DFT results

(001)-oriented AlW₅Ta₆ surface (space group Immm, orthorhombic), 6.8 Å thick film
functional: HSE06 hybrid DFT
work function: 5.07 eV

Al₂CoY, thin film exposing the (001) face, approximately 14 Å thick, with Ge on the outermost Al sites
functional: r2SCAN meta-GGA
work function: 4.32 eV

(0001)-oriented Co₂Se₃ surface (space group R3̄c, rhombohedral), 5.2 Å thick film
functional: PBEsol+SOC
work function: 5.32 eV

(100)-oriented PtPdGe surface (space group I4̄m2, tetragonal), 9.9 Å thick film
functional: DFT-LDA
work function: 5.06 eV

(101)-oriented Sn₃Y₄La₂O₂ surface (space group I4/mmm, tetragonal), 9.1 Å thick film
functional: vdW-DF2
work function: 2.30 eV

(010)-oriented Sc₃AsTe surface (space group P2₁/m, monoclinic), 3.9 Å thick film
functional: TM
work function: 3.42 eV

(101̄0)-oriented BiMg₅ surface (space group P6̄2m, hexagonal), 14.4 Å thick film
functional: DFT (PBEsol)
work function: 3.52 eV

RhNiCu2 (space group C2/m), (010) surface, 6.4 Å film
functional: DFT (PBEsol)
work function: 4.69 eV